We ran HSE06 (relaxed in HSE06) on oxygen vacancy (V_O) in a-In<sub>2</sub>O<sub>3</sub> (averaged over sites) (remark: a learned potential made the glass; not checked against measurements) and found that its minimum activation energy for a single vacancy jump, charge state +2 is 0.61 eV.

When N at the Σ5 (210)[001] symmetric tilt grain boundary of Ir (fcc) (interstitial impurity, 6.05 impurity atoms per nm²) is calculated with PBEsol + Landauer transport (remark: the same calculation in r2SCAN missed its lab check on pure metals' clean boundaries), the segregation-induced change in GB specific resistance is 0.243 fΩ m², the resistance–area product (RA) is 0.693 fΩ m², the electron reflection coefficient R (mean) is 58.9 % and the Landauer conductance divided by cross-sectional area is 0.8491 ×10¹⁵ S/m².

We ran LC-ωPBE-D3(BJ)/SMD//B3LYP-D4 on H<sub>3</sub>PO<sub>4</sub>-induced Hf–O bond scission in HfF<sub>3</sub>-OSi(OH)<sub>3</sub> (a cluster representing hafnium silicate) in water (3 additional explicit waters, etchant concentration 1 mol/L, via initial coordination of the entering group to the metal) (remark: this method missed its lab check; no saddle was found, so a constrained structure stands in for it; includes the metal's uptake of water; the metal may hold too few waters; forms with a further bridge, which can be much lower, were left out) and found that its G<sub>rel</sub> of the 1st TS (forming Hf–O bond, 25 °C, zero at separated reactants) is -28.0 kJ/mol and its ΔG(TS4) vs. separated reactants (Hf–O cleavage, 25 °C) is -36.0 kJ/mol.

We ran PBEsol on HSE06 geometries on Y<sub>Ti</sub> in anatase TiO<sub>2</sub> [#141] (charge +1, spin 1, about D2d symmetry, nucleus: Y with 6 O at 2.14 to 2.33 Å, part of the defect, 2.33 Å from the atom with the most spin) (remark: a lower, rearranged state exists) and found that its integrated spin magnetization in the atom's Voronoi volume is -0.002 electrons.

We ran ωB97M-V without VV10//ωB97X-D3(BJ) on gaseous Ir(C2H4) (name: (ethylene)iridium) (remark: not checked against measurements) and found that its α<sub>iso</sub> (static, electronic) is 10.1 Å^3.

When a Si atom (bonded to 3 O and C, and to O of the surface) of intact adsorbed Si(nPr)(OMe)3 on hydroxylated monoclinic HfO2(-111), with 2.3 terminal OH and 2.3 bridging OH per nm² (coverage 0.76 per nm²) is calculated with HSE06 ΔSCF on r²SCAN+rVV10 geometries (remark: not checked against measurements), the core-level Si 2p3/2 binding-energy shift (relative to Si bonded to 3 O and C in gaseous Si(nPr)(OMe)3) is -0.03 eV.

When the band of the scissor of NH2 bonded to Si (7 modes per cell) at the reacting site before the step N-H* + MoF6 → N-MoF5* + HF on (0001)-oriented β-Si<sub>3</sub>N<sub>4</sub> with 6.0 NH<sub>2</sub> and 6.0 NH surface species per nm² (1.5 nm² surface cell) is calculated with DFT (PBEsol) (remark: not checked against measurements; rough, from few k-points), the infrared intensity per cell, sum of the two in-plane polarizations is 68 km/mol.

When the gas-phase abstraction Ru(C6H6)(chd) + H → Ru(cyclo[CH2CHCHCHCHCH])(C6H6) + H2 (chd: 1,3-cyclohexadiene) is calculated with ωB97X-D3(BJ), the ΔS<sub>r</sub>(T = 298 K, P = 1 bar) is 22.5 J/(mol K) and the vibrational zero-point term in Δ<sub>r</sub>H is -9.9 kJ/mol.

We ran r2SCAN meta-GGA on As on Si's site next to interstitial Si in diamond cubic Si [Fd-3m] (charge +1, C1 but nearly Cs symmetry, atom: the defect's Si, with 6 Si and 1 As as neighbours) (remark: the structure may be metastable in r2SCAN; further local modes may be missing) and found that its on-site IFC along the stiffest principal axis (rest of the lattice fixed) is 12.2 eV/Å², its middle eigenvalue of the on-site force-constant matrix with all other atoms held fixed is 5.67 eV/Å² and its on-site force constant along the softest direction (all other atoms fixed) is 4.58 eV/Å².

When orthorhombic Pca2_1 ZrO<sub>2</sub>:La (6.25% of cation sites) with compensating vacancies on 1.56% and additional uncompensated vacancies on 1.56% of the O sites (stress-free, single Zr<sub>30</sub>La<sub>2</sub>O<sub>62</sub> special quasirandom structure, collective polarization reversal through the Pbcm intermediate with oxygen crossing the cation planes) is calculated with r²SCAN+rVV10 (remark: an electronic state is unsure), the volume per cation site at the transition state is 33.70 Å^3.

We ran HSE06 ΔSCF on r²SCAN geometries on Ti on Ga's site in CuAu-I ordered InGaAs2 [P-4m2] (In and Ga in alternate (001) planes (the real alloy is mostly random), charge +1, atom: As with 1 Ti at 2.48 Å, 1 Ga at 2.51 Å and 2 In at 2.67 Å, 2.5 Å from the defect) (remark: such values missed their lab check; one k-point can split like atoms by about 0.3 eV) and found that its As 3d binding energy shift with respect to the pristine bulk is 0.15 eV.

We ran r²SCAN-D4//ωB97M-V on the gas-phase reaction Hf(MeCp)Et3 → Hf(MeCp)HEt2 + C2H4 (remark: not checked against measurements; the saddle lies below the separated products) and found that its one-step activation enthalpy at 298 K is 103.6 kJ/mol.

When P<sub>i</sub> in B<sub>4</sub>C [#8] is calculated with r²SCAN with HSE06 band edges (remark: a lower state may be missing; an unsure finite-size correction; the host's gap may be too narrow), the ε(+3/+2) − E<sub>v</sub> is 0.50 eV and the E<sub>c</sub> − ε(+3/+2) is 3.29 eV.

When Cr<sub>C</sub> in 4H-SiC (4H lattice with 1·10²⁰ cm⁻³ off-site Cr_C(k) centers, similar to vacancy-interstitial complexes, +1 charge state, 3 unpaired electrons each, ignoring phonon scattering by electrons and holes, average over x, y and z) is calculated with HSE06 (partly with r²SCAN force constants) + T-matrix and Boltzmann transport (remark: the same calculation in r2SCAN missed its lab check on dopants that give free carriers; the defect's scattering is probably a little low; leaves out scattering by the defect's spin or reorientation; from a small supercell, whose images affect the defect strongly), the κ<sub>L</sub> (300 K, boundary MFP 20 nm) is 21.8 W m-1 K-1, the κ<sub>L</sub> (300 K, boundary MFP 100 nm) is 40.7 W m-1 K-1 and the κ<sub>L</sub> (300 K, boundary MFP 1000 nm) is 67.5 W m-1 K-1.

We ran CCSD(T)//ωB97X-D3(BJ) on O atom loss from gaseous IO<sub>2</sub> to form IO (remark: not checked against measurements) and found that its dissociation energy at 0 K is 2.53 eV.

We ran PBE0-D3(BJ) on r²SCAN+rVV10 geometries on the reaction Mg-O + H2O → Mg-OH + H-O of one molecule with one Mg-O bond in MgSiO<sub>3</sub> glass (via the lowest-energy TS located among the bonds studied) (remark: barely checked against measurements; a learned potential made the glass; probably about 0.2 eV too low, to judge by coupled cluster on molecules; the search is unsure in glasses with a metal; the molecule may have easier ways to react; the attacked bond doesn't fully break; includes the molecule's move from another atom, where it may react more easily) and found that its barrier to reaction from the molecule's energetically most favourable state beside the bond is 0.61 eV.

When a Ga atom (bonded to 4 O; 2.29 Å from the defect) at interstitial H (charge +1; as a hydroxyl; nearest metals Ga at 2.3 Å, Zn at 2.4 Å, Zn at 2.6 Å, In at 2.8 Å and In at 2.8 Å) in InGaZnO<sub>4</sub> in the amorphous phase is calculated with LAK on r²SCAN geometries (remark: such values missed their lab check; a learned potential made the glass; includes a lasting rearrangement of the glass), the ⁷¹Ga quadrupolar coupling constant C_Q is 15.0 MHz.

When Si<sub>i</sub> diffusion in C-type Y<sub>2</sub>O<sub>3</sub> (path: the lowest for long-range travel, charge +4) is calculated with r2SCAN meta-GGA (remark: not checked against measurements), the diffusion barrier at -1.5% volume change under isotropic (hydrostatic) strain is 2.912 eV, the diffusion barrier at +1.5% volume change under isotropic (hydrostatic) strain is 3.040 eV, the migration energy at -2% biaxial strain in the (001) plane for the most favorable orientation is 2.815 eV, the migration energy at +2% biaxial strain in the (001) plane for the most favorable orientation is 2.910 eV, the lowest migration barrier over all orientations with uniaxial stress along [110] giving -1% strain is 2.907 eV and the lowest migration barrier over all orientations with uniaxial stress along [110] giving +1% strain is 2.941 eV.

When the gas-phase ion-pair formation e⁻ + InMe2Et → InMe2⁺ + C2H5⁻ + e⁻ is calculated with ωB97M-V//ωB97X-D3(BJ) (remark: not checked against measurements), the thermodynamic threshold (T = 0 K) is 8.55 eV.

When a Cl atom (in AlClH2N; bonded to Al; accepting 2 H bonds from N) of the adsorbed product of the step N-AlMeCl* + NH3 → N-AlCl(NH2)* + CH4 (earlier: AlMe2Cl monomer binds at N-H and loses Me as CH4) on AlN(10-10) fully covered with Al-NH<sub>2</sub> and N-H groups (one NH<sub>2</sub> per top Al, one H per top N) (adsorbate coverage of 1.08 per nm²) is calculated with r²SCAN on r²SCAN+rVV10 geometries (remark: the product may have lower forms), the ground-state Bader charge of Cl is -0.83 e, the Bader charge of Cl with the core hole (hole charge included) is -0.02 e and the extra electrons in the adsorbate's Bader volumes with the core hole relative to the ground state (overestimate of charge transfer) is 0.17.

We ran rev-vdW-DF2 on RhI<sub>2</sub>(a) → RhI(a) + I(a) on the Rh(111) facet (remark: this method missed its lab check; the saddle has no imaginary mode on a rigid slab) and found that its forward activation barrier from the adsorbed reactant is 0.36 eV.

When aqueous Si-O scission with HCl as the etching species (Si(OH)<sub>3</sub>-OSi(OH)<sub>3</sub> cluster for SiO<sub>2</sub>) (3 extra explicit H2O, [preassociated etchant] = 1 M, associative mechanism) is calculated with PBE0-D3(BJ)/SMD//B3LYP-D4 (remark: this method missed its lab check), the Gibbs free energy of association of the separated reactants into the reactant complex at 25 °C is -8.5 kJ/mol, the G<sub>rel</sub> of the 1st TS (Si–Cl formation with 2-fold H transfer, 25 °C, separated reactants as reference) is 68.3 kJ/mol, the free energy ΔG of the reaction intermediate referenced to infinitely separated reactants (adduct, 25 °C) is 69.3 kJ/mol, the free energy of the second transition state (Si–O bond breaking) relative to the isolated reactants at 25 °C is 84.0 kJ/mol and the ΔG of the product complex vs. separated reactants (25 °C) is 48.0 kJ/mol.

When Si on As's site next to interstitial H in zinc-blende GaAs [F-43m] (charge 0) is calculated with r2SCAN meta-GGA, the Bader atomic charge at a single Ga site (distance to defect centre: 2.5 Å) is 0.71 e, the Bader atomic charge at a single Ga site (distance to defect centre: 2.6 Å) is 0.51 e, the mean Bader charge on 2 Ga atoms at 2.7 Å from the defect centre is 0.51 e, the mean Bader charge on 2 As atoms at 3.7 Å from the defect centre is -0.66 e, the Bader atomic charge at a single As site (distance to defect centre: 3.8 Å) is -0.66 e and the mean Bader charge on 4 As atoms at 4.0 Å from the defect centre is -0.66 e.

When an F atom (in F3Si; bonded to Si; one of 3 alike) of reacted SiF4 (split into F3Si (on O) and F (on Si)) on dried amorphous SiO2, with strained, exposed Si and 1.4 free OH per nm² (coverage 0.69 per nm²) is calculated with r²SCAN+rVV10 (remark: one small patch, and a learned potential made the glass; the surface is metastable, as it has a lower form; other products may be lower), the length of the F–Si bond is 1.57 angstrom and the height above the topmost non-hydrogen atom of the adsorbate-free surface is -1.3 angstrom.

We ran ωB97X-D3(BJ) on gaseous RhCl4⁺ (singlet, cation of: rhodium tetrachloride) and found that its zero-point energy is 0.144 eV, its minimum harmonic frequency ω<sub>min</sub> is 80 cm^-1 and its highest vibrational frequency in the harmonic approximation is 473 cm^-1.

We ran ωB97M-V//ωB97X-D3(BJ) on the gas-phase electron-impact dissociative ionization e + InCl<sub>3</sub> → InCl<sub>2</sub>⁺ + Cl + 2e (remark: not checked against measurements) and found that its thermodynamic threshold (T = 0 K) is 11.78 eV.

We ran rev-vdW-DF2//r²SCAN+rVV10 on the reaction O-H* + Zr(NMe2)4 → O-Zr(NMe2)3* + HNMe2 (first ligand exchange) on hydroxylated wurtzite ZnO(0001) with 5.6×10¹⁴ cm⁻² bridging OH groups (1.08 nm² supercell) (remark: not checked against measurements; other bonds change too; the polar slab has an unscreened field) and found that its reaction energy from separated reactants to separated products is -2.69 eV, its reaction energy to the adsorbed product state, referenced to the separated reactants, before desorption is -3.04 eV and its desorption energy of the gaseous product is 0.35 eV.

When the initial uptake of RuO4 after the inhibitor trimethoxy(phenyl)silane (100 Pa; a layer with a one-molecule gap in each cell wherever it stays) on bare TiN(100) surface versus an amorphous SiO<sub>2</sub> surface with 4.1 OH per nm² (p<sub>precursor</sub> = 10 Pa) is calculated with transition-state theory on optB88-vdW//r²SCAN+rVV10 (no better than guessing on published processes) (remark: r2SCAN+rVV10 missed its lab check on sticking probabilities; first steps on ideal surfaces, not a film's selectivity; one patch of a glass that a learned potential made; the slab has a lower form; this approach missed its lab check on selectivity; uptake on TiN(100) may be too high), the lg of the uptake rate on TiN(100) relative to that on SiO<sub>2</sub>, at 250 °C is 7.8 and the lg of the uptake rate on TiN(100) relative to that on SiO<sub>2</sub>, at 350 °C is 7.1.

When gaseous La(OMe)3⁻ (doublet, anion of: trimethoxolanthanum) is calculated with ωB97X-D3(BJ), the zero-point energy is 3.280 eV.

When the second transition state in the aqueous cleavage of the Ge-H bond of GeF3-H by F⁻ (3 further explicit waters, etchant at 1 mol/L, associative path; at this point: Ge-F forms, Ge-H breaks and 3 H transfers) is calculated with B3LYP-D4/C-PCM, the distance between the central Ge and the leaving H is 1.773 angstrom, the magnitude of the imaginary frequency ν‡ is 552 cm^-1, the germanium–fluorine separation along the forming bond is 1.860 angstrom and the angle between the forming bond and the leaving-group bond is 86 degrees.

We ran DFT (PBEsol) on polar Pca2₁ ZrO<sub>2</sub> with cation-site fractions of 3.12% La and 3.12% Ta (stress-free, single Zr<sub>30</sub>LaTaO<sub>64</sub> special quasirandom structure, collective polarization reversal through the Pbcm intermediate with oxygen crossing the cation planes) (remark: the same calculation in r2SCAN+rVV10 missed its lab check; real films switch at far lower fields) and found that its forward intrinsic coercive field (maximum-slope estimate from the switching path) is 14.7 MV/cm and its intrinsic coercive field from max. dE/dP along the path, backward switching is 15.0 MV/cm.

We ran ωB97X-D3(BJ) on gaseous Ir(C5Me5)(CO)⁺ (doublet, cation of: carbonyl(pentamethylcyclopentadienyl)iridium) and found that its zero-point energy is 6.315 eV.